Calculated properties

| crystal | space group | method | result |
|---|---|---|---|
| MnSr3O5 | P21/m, monoclinic | r2SCAN+U | net spin moment 0.00 μB/atom |
| VAg3O4 | Pnma, orthorhombic | r2SCAN | density 5.99 g/cc; energy relative to the most stable decomposition products 36 meV atom⁻¹ |
| GaSc2B2 | Pmmm, orthorhombic | r2SCAN | ΔHf -0.79 eV per atom |
| Cr2IrSe5 | P2/c | r2SCAN+rVV10 | volume 20.1 Å³/atom |
| NbSnSe4 | P3m1, trigonal | r2SCAN+rVV10 | density 5.96 g/cc; energy relative to the most stable decomposition products 60 meV atom⁻¹; cohesive energy of the solid 4.17 eV per atom; N(EF) 0.23 per eV per atom |
| GaAu2Si2 | P-3m1, trigonal | r2SCAN | density 8.79 g/cc; energy relative to the most stable decomposition products 36 meV atom⁻¹; cohesive energy of the solid 3.86 eV per atom; N(EF) 0.21 per eV per atom |
| Ni4Pd3Cu | R-3m | r2SCAN | B0 176 GPa |
| ZrMg2 | I4/mmm, tetragonal | r2SCAN | ΔHf 0.01 eV per atom |